r²SCAN run on SrAs2O6 (space group P6_3/mcm) finished: atomic volume = 12.5 Å³/atom